Simulation summary

Formula & Case & Method & Net spin on all the B atoms [electrons] & Net spin on all the Mg atoms [electrons] & Net spin on all the N atoms [electrons] \\
\hline
cubic BN & $\mathrm{V_{N}}$–$\mathrm{Mg_{B}}$, spin-1/2 center with charge -1, near-Cs symmetry & HSE06 & 0.78 & 0.08 & 0.14 \\